Simulation summary

We ran scalar-relativistic r²SCAN on an isolated neutral Si–P atom pair (lowest-energy state found, separate α and β spatial orbitals) and found that its N↑ − N↓ at 1 Å separation is 1, its N↑ − N↓ at 1.1 Å separation is 1, its N↑ − N↓ at 1.2 Å separation is 1, its N↑ − N↓ at 1.3 Å separation is 1, its N↑ − N↓ at 1.4 Å separation is 1 and its N↑ − N↓ at 1.5 Å separation is 1.
We ran scalar-relativistic ωB97M-V on an isolated neutral Fe–Tl atom pair (lowest-energy state found, separate α and β spatial orbitals) (remark: unlike r2SCAN's) and found that its N↑ − N↓ at 1 Å separation is 1 and its N↑ − N↓ at 1.6 Å separation is 1.
We ran scalar-relativistic Hartree-Fock on an isolated neutral Sb–Bi atom pair (lowest-energy state found, separate α and β spatial orbitals) (remark: unlike r2SCAN's) and found that its N↑ − N↓ at 0.7 Å separation is 4 and its N↑ − N↓ at 0.9 Å separation is 2.
When an isolated pair of neutral Ag and Au atoms (lowest electronic state found, spin-unrestricted) is calculated with scalar-relativistic r²SCAN (remark: spin-contaminated, so the true ground state's may differ), the N↑ − N↓ at 1 Å separation is 2 and the N↑ − N↓ at 1.2 Å separation is 2.
We ran scalar-relativistic r²SCAN on the Cl–Cl pair (neutral atoms, isolated) (lowest-energy state found, separate α and β spatial orbitals) and found that its N↑ − N↓ at 1.6 Å separation is 0.00, its N↑ − N↓ at 1.8 Å separation is 0.00 and its N↑ − N↓ at 2 Å separation is 0.00.
When an isolated pair of neutral Ge and Zr atoms (lowest electronic state found, spin-unrestricted) is calculated with scalar-relativistic MP2 (remark: less sure, as one determinant describes the pair poorly; unlike r2SCAN's), the N↑ − N↓ at 1.4 Å separation is 0.00.
We ran scalar-relativistic LDA on an isolated neutral Br–Mo atom pair (lowest-energy state found, separate α and β spatial orbitals) (remark: unlike r2SCAN's) and found that its N↑ − N↓ at 0.8 Å separation is 1, its N↑ − N↓ at 0.9 Å separation is 1, its N↑ − N↓ at 1 Å separation is 1, its N↑ − N↓ at 1.5 Å separation is 1 and its N↑ − N↓ at 1.6 Å separation is 3.
When an isolated neutral Y–Cs atom pair (lowest-energy state found, separate α and β spatial orbitals) is calculated with scalar-relativistic r²SCAN, the N↑ − N↓ at 3 Å separation is 2 and the N↑ − N↓ at 3.25 Å separation is 2.
When an isolated neutral Lu–Pt atom pair (lowest-energy state found, separate α and β spatial orbitals) is calculated with scalar-relativistic CCSD(T) (remark: unlike r2SCAN's), the N↑ − N↓ at 0.9 Å separation is 1.
We ran scalar-relativistic r²SCAN on an isolated pair of neutral Li and Ni atoms (lowest electronic state found, spin-unrestricted) and found that its N↑ − N↓ at 1.3 Å separation is 1, its N↑ − N↓ at 1.4 Å separation is 1, its N↑ − N↓ at 1.5 Å separation is 1, its N↑ − N↓ at 1.6 Å separation is 1 and its N↑ − N↓ at 1.8 Å separation is 1.
When an isolated neutral Pd–Bi atom pair (lowest-energy state found, separate α and β spatial orbitals) is calculated with scalar-relativistic LDA (remark: unlike r2SCAN's), the N↑ − N↓ at 0.6 Å separation is 3, the N↑ − N↓ at 1.6 Å separation is 1 and the N↑ − N↓ at 2.4 Å separation is 1.
We ran scalar-relativistic LDA on an isolated neutral N–Lu atom pair (lowest-energy state found, separate α and β spatial orbitals) (remark: unlike r2SCAN's) and found that its N↑ − N↓ at 0.7 Å separation is 0.00, its N↑ − N↓ at 1.3 Å separation is 0.00 and its N↑ − N↓ at 1.4 Å separation is 0.00.
We ran scalar-relativistic MP2 on an isolated neutral Be–Lu atom pair (lowest-energy state found, separate α and β spatial orbitals) (remark: unlike r2SCAN's) and found that its N↑ − N↓ at 0.3 Å separation is 1 and its N↑ − N↓ at 0.35 Å separation is 1.
When an isolated pair of neutral Fe and Sb atoms (lowest electronic state found, spin-unrestricted) is calculated with scalar-relativistic LDA (remark: unlike r2SCAN's), the N↑ − N↓ at 0.6 Å separation is 1, the N↑ − N↓ at 1 Å separation is 1, the N↑ − N↓ at 1.3 Å separation is 1, the N↑ − N↓ at 1.4 Å separation is 1, the N↑ − N↓ at 1.8 Å separation is 1 and the N↑ − N↓ at 2 Å separation is 3.
We ran scalar-relativistic r²SCAN on an isolated neutral K–Zn atom pair (lowest-energy state found, separate α and β spatial orbitals) and found that its N↑ − N↓ at 0.5 Å separation is 3, its N↑ − N↓ at 0.6 Å separation is 1, its N↑ − N↓ at 0.7 Å separation is 1, its N↑ − N↓ at 0.8 Å separation is 1, its N↑ − N↓ at 0.9 Å separation is 1 and its N↑ − N↓ at 1 Å separation is 1.
When an isolated neutral O–Zr atom pair (lowest-energy state found, separate α and β spatial orbitals) is calculated with scalar-relativistic r²SCAN (remark: spin-contaminated, so the true ground state's may differ), the N↑ − N↓ at 0.7 Å separation is 0.00 and the N↑ − N↓ at 0.8 Å separation is 0.00.